{"compound": "NiSeS", "space_group": "No. 31", "system": "(110) slab", "method": "learned potential, on a structure that it relaxed and DFT didn't", "adsorption energy of OH by a learned potential, on a structure that it relaxed and DFT didn't [eV]": 1.11}
{"compound": "Ta3Ga2N2", "space_group": "No. 187", "method": "r2SCAN", "bulk modulus [GPa]": 217}
{"compound": "Nb5N6", "space_group": "No. 65", "method": "r2SCAN", "shear modulus [GPa]": 126, "Young's modulus [GPa]": 331}
{"compound": "RbGa2Ge", "space_group": "No. 139", "method": "r²SCAN+rVV10", "shear modulus [GPa]": 10, "Young's modulus [GPa]": 27}
{"compound": "CsSc6Ir5PtAl2Te2", "space_group": "No. 115", "method": "r2SCAN", "shear modulus [GPa]": 42, "Young's modulus [GPa]": 104}
{"compound": "Rb32AcTi7O31F", "space_group": "No. 1", "method": "r²SCANh", "volume [Å³/atom]": 21.9}
{"compound": "SrCu3O4", "space_group": "Pm-3n", "method": "r²SCAN+U", "volume [Å³/atom]": 11.4}
{"compound": "Cs2YBiS4", "space_group": "No. 13", "method": "the study of doping limits (r²SCAN+rVV10, against HSE06's band edges)", "p-type doping limit above the valence-band top [eV]": 0.14, "n-type doping limit below the conduction-band bottom [eV]": 1.07, "higher doping limit [eV]": 1.07}